Calculations on the reaction AlH(N(CH3)2)2* → AlH(N(CH3)2)* + N(CH3)2* on Al/Co-terminated CoAl(110) with harmonic transition-state theory on rev-vdW-DF2 (remark: this method missed its lab check on barriers) yield a log10 of the forward rate constant in s⁻¹ (200 °C) of 6.9, a log10 of the forward rate constant in s⁻¹ (300 °C) of 8.1, a log10 of the forward rate constant in s⁻¹ (400 °C) of 9.0, a log10 of the backward rate constant in s⁻¹ (300 °C, per site at unit coverages) of 8.6 and a log10 of the reaction probability per collision from the gas (300 °C) of 0.0. With harmonic transition-state theory on optB88-vdW//rev-vdW-DF2, we obtain for W(CH3)4* → W(CH3)3* + CH3* on W(110) (remark: the same calculation in rev-vdW-DF2 missed its lab check on barriers) a log10 of the forward rate constant in s⁻¹ (200 °C) of 12.5, a log10 of the forward rate constant in s⁻¹ (300 °C) of 12.5, a log10 of the forward rate constant in s⁻¹ (400 °C) of 12.6 and a log10 of the backward rate constant in s⁻¹ (300 °C, per site at unit coverages) of 6.4. Calculations on SiFI3(a) → SiFI2(a) + I(a) on the Si-terminated (112) face of the tetragonal polymorph of MoSi2 with harmonic transition-state theory on RPBE//rev-vdW-DF2 (remark: an adsorbate has partly split) yield a log10 of the forward rate constant in s⁻¹ (200 °C) of 12.0, a log10 of the forward rate constant in s⁻¹ (300 °C) of 12.0 and a log10 of the forward rate constant in s⁻¹ (400 °C) of 12.0. With harmonic transition-state theory on optB88-vdW//rev-vdW-DF2, we obtain for cyclo[C(CH(CH3)2)CH(O)CHC(CH2)CHCH](ads) → cyclo[C(C(CH3)2)CH(O)CHC(CH2)CHCH](ads) + H(ads) on Ru(0001) (remark: the same calculation in rev-vdW-DF2 missed its lab check on barriers) a log10 of the forward rate constant in s⁻¹ (200 °C) of 5.7, a log10 of the forward rate constant in s⁻¹ (300 °C) of 7.0, a log10 of the forward rate constant in s⁻¹ (400 °C) of 8.0 and a log10 of the backward rate constant in s⁻¹ (300 °C, per site at unit coverages) of 6.9. With harmonic transition-state theory on RPBE//rev-vdW-DF2, we obtain for the reaction Al(iPr-amd)Cl2* → AlCl2* + iPr-amd* on Al-terminated θ-CuAl2(001) (iPr-amd: N,N'-diisopropylacetamidinate) (remark: the reactant is unbound in this method, so this means little) a log10 of the forward rate constant in s⁻¹ (200 °C) of 8.9, a log10 of the forward rate constant in s⁻¹ (300 °C) of 9.9 and a log10 of the forward rate constant in s⁻¹ (400 °C) of 10.5. With harmonic transition-state theory on r²SCAN+rVV10//rev-vdW-DF2, we obtain for the reaction Ti(CH3CH(CH3)O)3(NH)* → Ti(CH3CH(CH3)O)2(NH)* + CH3CH(CH3)O* on N/Ti-terminated TiN(100) (remark: the same calculation in rev-vdW-DF2 missed its lab check on barriers) a log10 of the forward rate constant in s⁻¹ (200 °C) of -2.3, a log10 of the forward rate constant in s⁻¹ (300 °C) of 0.4, a log10 of the forward rate constant in s⁻¹ (400 °C) of 2.2 and a log10 of the backward rate constant in s⁻¹ (300 °C, per site at unit coverages) of 7.7. With harmonic transition-state theory on r²SCAN+rVV10//rev-vdW-DF2, we obtain for IrCl(CO)2* dissociation to Ir(CO)2* + Cl* at the (111) surface of iridium (remark: the same calculation in rev-vdW-DF2 missed its lab check on barriers) a log10 of the forward rate constant in s⁻¹ (200 °C) of 9.4, a log10 of the forward rate constant in s⁻¹ (300 °C) of 10.1, a log10 of the forward rate constant in s⁻¹ (400 °C) of 10.6 and a log10 of the backward rate constant in s⁻¹ (300 °C, per site at unit coverages) of 10.5. With harmonic transition-state theory on RPBE//rev-vdW-DF2, we obtain for the splitting of surface-bound SiHN(C(CH3)(NCH(CH3)2))(CH(CH3)2) into surface-bound SiH and N,N'-diisopropylacetamidinate fragments on the Si-terminated (111) face of CoSi2 (iPr-amd: N,N'-diisopropylacetamidinate) a log10 of the forward rate constant in s⁻¹ (200 °C) of 5.1, a log10 of the forward rate constant in s⁻¹ (300 °C) of 6.5, a log10 of the forward rate constant in s⁻¹ (400 °C) of 7.5 and a log10 of the backward rate constant in s⁻¹ (300 °C, per site at unit coverages) of 8.0. With harmonic transition-state theory on RPBE//rev-vdW-DF2, we obtain for CNH2* dissociation to CNH* + H* at the (111) surface of molybdenum a log10 of the forward rate constant in s⁻¹ (200 °C) of 5.3, a log10 of the forward rate constant in s⁻¹ (300 °C) of 6.7, a log10 of the forward rate constant in s⁻¹ (400 °C) of 7.8 and a log10 of the backward rate constant in s⁻¹ (300 °C, per site at unit coverages) of 2.0. With harmonic transition-state theory on RPBE//rev-vdW-DF2, we obtain for the surface reaction Ni(CO)4_ads → Ni(CO)3_ads + CO_ads at the Ni/Si-terminated (111) surface of NiSi (remark: the reactant is unbound in this method, so this means little) a log10 of the forward rate constant in s⁻¹ (200 °C) of 10.9, a log10 of the forward rate constant in s⁻¹ (300 °C) of 11.3 and a log10 of the forward rate constant in s⁻¹ (400 °C) of 11.5. With harmonic transition-state theory on optB88-vdW//rev-vdW-DF2, we obtain for the decomposition SiF2I* → SiFI* + F* over Si-terminated IrSi(011), indexed with b < a < c (remark: the same calculation in rev-vdW-DF2 missed its lab check on barriers) a log10 of the forward rate constant in s⁻¹ (200 °C) of 7.4, a log10 of the forward rate constant in s⁻¹ (300 °C) of 8.3, a log10 of the forward rate constant in s⁻¹ (400 °C) of 8.9 and a log10 of the backward rate constant in s⁻¹ (300 °C, per site at unit coverages) of 4.4. With harmonic transition-state theory on rev-vdW-DF2, we obtain for adsorbed RuCl4 + adsorbed Al → adsorbed RuCl3 + adsorbed AlCl on Al-terminated RuAl(100) (remark: this method missed its lab check on barriers; the saddle is only one stage's, and another may be higher; DFT didn't follow the whole path) a log10 of the forward rate constant in s⁻¹ (200 °C, per site at unit coverages) of 8.4, a log10 of the forward rate constant in s⁻¹ (300 °C, per site at unit coverages) of 9.2 and a log10 of the forward rate constant in s⁻¹ (400 °C, per site at unit coverages) of 9.7. Calculations on the reaction CH2NH* → CH2* + NH* on N-terminated ε-TaN(10-11) with harmonic transition-state theory on r²SCAN+rVV10//rev-vdW-DF2 (remark: the same calculation in rev-vdW-DF2 missed its lab check on barriers) yield a log10 of the forward rate constant in s⁻¹ (200 °C) of -1.5, a log10 of the forward rate constant in s⁻¹ (300 °C) of 1.1, a log10 of the forward rate constant in s⁻¹ (400 °C) of 3.0, a log10 of the backward rate constant in s⁻¹ (300 °C, per site at unit coverages) of -6.9 and a log10 of the reaction probability per collision from the gas (300 °C) of 0.0. Calculations on the reaction Rh(MeCp)(chd)* + O* → Rh(MeCp)* + cyclo[CH(O)CHCH2CH2CHCH]* on Rh(211) (chd: 1,3-cyclohexadiene) with harmonic transition-state theory on r²SCAN+rVV10//rev-vdW-DF2 (remark: the same calculation in rev-vdW-DF2 missed its lab check on barriers; the energy of spin polarization is rev-vdW-DF2's; the barrier may be too low, as DFT didn't follow the whole path; a lower minimum lies just before the saddle; DFT didn't follow the whole path; the slab's lower magnetic state isn't used) yield a log10 of the forward rate constant in s⁻¹ (200 °C, per site at unit coverages) of -3.7, a log10 of the forward rate constant in s⁻¹ (300 °C, per site at unit coverages) of -0.9 and a log10 of the forward rate constant in s⁻¹ (400 °C, per site at unit coverages) of 1.2. With harmonic transition-state theory on RPBE//rev-vdW-DF2, we obtain for Mo(NH3)F2_ads → MoF2_ads + NH3_ads on Mo2N(001) (β phase, Mo/N surface termination) a log10 of the forward rate constant in s⁻¹ (200 °C) of 5.1, a log10 of the forward rate constant in s⁻¹ (300 °C) of 6.4 and a log10 of the forward rate constant in s⁻¹ (400 °C) of 7.3. With harmonic transition-state theory on optB88-vdW//rev-vdW-DF2, we obtain for the reaction SiFI2* → SiFI* + I* on Si/Ti-terminated C54-TiSi2(131) (axes a < b < c) (remark: the same calculation in rev-vdW-DF2 missed its lab check on barriers; the barrier may be far too high, as the path may not begin at the reactant's lowest pose) a log10 of the forward rate constant in s⁻¹ (200 °C) of 9.4, a log10 of the forward rate constant in s⁻¹ (300 °C) of 9.8, a log10 of the forward rate constant in s⁻¹ (400 °C) of 10.2 and a log10 of the backward rate constant in s⁻¹ (300 °C, per site at unit coverages) of 4.0. With harmonic transition-state theory on RPBE//rev-vdW-DF2, we obtain for the CH3CH(CH3)NCHCHNC(CH2)CH3* → CH3CH(CH3)NCHCNC(CH2)CH3* + H* step on the Ni-terminated δ-Ni2Si(100) slab (axes b < a < c) a log10 of the forward rate constant in s⁻¹ (200 °C) of 13.0, a log10 of the forward rate constant in s⁻¹ (300 °C) of 13.1, a log10 of the forward rate constant in s⁻¹ (400 °C) of 13.1, a log10 of the backward rate constant in s⁻¹ (300 °C, per site at unit coverages) of 7.5 and a log10 of the reaction probability per collision from the gas (300 °C) of -3.3. Calculations on the reaction Ti(CH3NCH2)(N(CH3)2)Cl2* → Ti(N(CH3)2)Cl2* + CH3NCH2* on Al-terminated Al3Ti(110) with harmonic transition-state theory on optB88-vdW//rev-vdW-DF2 (remark: the same calculation in rev-vdW-DF2 missed its lab check on barriers) yield a log10 of the forward rate constant in s⁻¹ (200 °C) of 9.6, a log10 of the forward rate constant in s⁻¹ (300 °C) of 10.3, a log10 of the forward rate constant in s⁻¹ (400 °C) of 10.7 and a log10 of the backward rate constant in s⁻¹ (300 °C, per site at unit coverages) of 10.6. With harmonic transition-state theory on rev-vdW-DF2, we obtain for the reaction MoH(Cp)* → Mo(Cp)* + H* on Si-terminated Mo3Si(110) (remark: this method missed its lab check on barriers) a log10 of the forward rate constant in s⁻¹ (200 °C) of 9.4, a log10 of the forward rate constant in s⁻¹ (300 °C) of 10.1, a log10 of the forward rate constant in s⁻¹ (400 °C) of 10.6 and a log10 of the backward rate constant in s⁻¹ (300 °C, per site at unit coverages) of 10.9. With harmonic transition-state theory on rev-vdW-DF2, we obtain for the reaction Al(CH3)3* → Al(CH3)2* + CH3* on Al-terminated γ-TiAl(110) (remark: this method missed its lab check on barriers) a log10 of the forward rate constant in s⁻¹ (200 °C) of 11.7, a log10 of the forward rate constant in s⁻¹ (300 °C) of 11.8, a log10 of the forward rate constant in s⁻¹ (400 °C) of 11.8, a log10 of the backward rate constant in s⁻¹ (300 °C, per site at unit coverages) of 11.1 and a log10 of the reaction probability per collision from the gas (300 °C) of 0.0. With harmonic transition-state theory on r²SCAN+rVV10//rev-vdW-DF2, we obtain for the I-loss step HfNI(a) → HfN(a) + I(a) on the Hf/N-terminated HfN(100) slab (remark: the same calculation in rev-vdW-DF2 missed its lab check on barriers; the program warned about an electronic state; the saddle has no imaginary mode on a rigid slab; the saddle is mainly another motion than the bond's breaking) a log10 of the forward rate constant in s⁻¹ (200 °C) of 6.5, a log10 of the forward rate constant in s⁻¹ (300 °C) of 7.6, a log10 of the forward rate constant in s⁻¹ (400 °C) of 8.3 and a log10 of the backward rate constant in s⁻¹ (300 °C, per site at unit coverages) of 10.5. Calculations on the reaction Al(CH3CH(CH2)CH3)2* → Al(CH3CH(CH2)CH3)* + CH3CH(CH2)CH3* on Al/Rh-terminated RhAl(110) with harmonic transition-state theory on optB88-vdW//rev-vdW-DF2 (remark: the same calculation in rev-vdW-DF2 missed its lab check on barriers) yield a log10 of the forward rate constant in s⁻¹ (200 °C) of 7.5, a log10 of the forward rate constant in s⁻¹ (300 °C) of 8.4, a log10 of the forward rate constant in s⁻¹ (400 °C) of 9.0 and a log10 of the backward rate constant in s⁻¹ (300 °C, per site at unit coverages) of 9.5. Calculations on the reaction RhH(PF3)2* → Rh(PF3)2* + H* on Si-terminated MnP-type RhSi(011) (axes b < a < c) with harmonic transition-state theory on rev-vdW-DF2 (remark: this method missed its lab check on barriers) yield a log10 of the forward rate constant in s⁻¹ (200 °C) of 9.5, a log10 of the forward rate constant in s⁻¹ (300 °C) of 10.2, a log10 of the forward rate constant in s⁻¹ (400 °C) of 10.7 and a log10 of the backward rate constant in s⁻¹ (300 °C, per site at unit coverages) of 9.2. Calculations on the reaction C2H5* → C2H4* + H* on Cu(111) with harmonic transition-state theory on optB88-vdW//rev-vdW-DF2 (remark: the same calculation in rev-vdW-DF2 missed its lab check on barriers) yield a log10 of the forward rate constant in s⁻¹ (200 °C) of 5.4, a log10 of the forward rate constant in s⁻¹ (300 °C) of 6.7, a log10 of the forward rate constant in s⁻¹ (400 °C) of 7.6 and a log10 of the backward rate constant in s⁻¹ (300 °C, per site at unit coverages) of 6.9.